* GaN(0001), with three Cl for every four top Ga atoms, one impact of a neutral 25 eV Ar atom, incident along the normal, aimed at a point 0.1 Å from the highest Ga atom, on a line that passes 1.78 Å from Cl 1.8 Å above the top and 1.85 Å from Cl 1.8 Å above the top, slab at 0 K: r2SCAN molecular dynamics (remark: not checked against measurements; one trajectory, not a mean) number of the slab's bonds left broken (between the atoms that remain, after relaxing) 8, number of new bonds in the slab (between the atoms that remain, after relaxing) 6
* freestanding graphene, one impact of a neutral 25 eV F atom, incident along the normal, on a line that passes 1.10 Å from C at the top and 1.11 Å from C at the top, slab at 0 K: r2SCAN molecular dynamics (remark: not checked against measurements; one trajectory, not a mean) number of the slab's bonds left broken 0.00
* amorphous SiO2 with free OH at a surface density of 1.4 groups/nm², one impact of a neutral 50 eV Ar atom, incident at 30° from the normal, on a line that passes 1.65 Å from O 0.6 Å below the top and 1.90 Å from Si 1.2 Å below the top, slab at 0 K: r2SCAN molecular dynamics (remark: not checked against measurements; one trajectory, not a mean; a learned potential made the glass) number of the slab's bonds left broken (between the atoms that remain, after relaxing) 2, number of new bonds in the slab (between the atoms that remain, after relaxing) 2
* clean Mo(110), one impact of a neutral 25 eV Kr atom, incident along the normal, aimed at a point 0.1 Å from the highest Mo atom, on a line that passes 0.10 Å from Mo at the top and 1.47 Å from Mo 2.1 Å below the top, slab at 0 K: r2SCAN molecular dynamics (remark: not checked against measurements; a longer run might end differently; one trajectory, not a mean) number of the slab's bonds left broken 0.00
* clean Si(100)-p(2×2) with buckled dimers, one impact of a neutral 25 eV Xe atom, incident along the normal, aimed at a point 0.1 Å from the highest Si atom, on a line that passes 0.10 Å from Si at the top and 1.82 Å from Si 1.4 Å below the top, slab at 0 K: RPBE molecular dynamics (remark: not checked against measurements; one trajectory, not a mean) number of the slab's bonds left broken (between the atoms that remain, after relaxing) 6, number of new bonds in the slab (between the atoms that remain, after relaxing) 11
* initially bare W(110), after adding 14.2 O per nm², one impact of a neutral 15 eV Ar atom, incident along the normal, on a line that passes 1.43 Å from O 1.2 Å above the top and 1.75 Å from O 1.2 Å above the top, slab at 0 K: r2SCAN molecular dynamics (remark: not checked against measurements; one trajectory, not a mean) number of the slab's bonds left broken 0.00
* bare Pt(111), one impact of a neutral 4 eV Xe atom, incident at 45° from the normal, on a line that passes 0.89 Å from Pt at the top and 1.11 Å from Pt at the top, slab at 0 K: r2SCAN molecular dynamics (remark: not checked against measurements; one trajectory, not a mean) number of the slab's bonds left broken 0.00
* pristine MgO(100), one impact of a neutral 15 eV Ar atom, incident along the normal, aimed at a point 0.1 Å from the middle of the widest gap between the top atoms, on a line that passes 1.40 Å from O at the top and 1.45 Å from Mg at the top, slab at 0 K: r2SCAN molecular dynamics (remark: not checked against measurements; one trajectory, not a mean) number of the slab's bonds left broken 0.00
* rearranged form of bare β-Si3N4(0001), one impact of a neutral 5 eV H atom, incident along the normal, aimed at a point 0.1 Å from the highest Si atom, on a line that passes 0.10 Å from Si 0.6 Å below the top and 1.66 Å from N at the top, slab at 0 K: RPBE molecular dynamics (remark: not checked against measurements; one trajectory, not a mean) number of the slab's bonds left broken 0.00
* clean Cu(100), one impact of a neutral 25 eV Ar atom, incident along the normal, on a line that passes 0.95 Å from Cu at the top and 1.75 Å from Cu at the top, slab at 0 K: PBEsol molecular dynamics (remark: not checked against measurements; one trajectory, not a mean) number of the slab's bonds left broken 0.00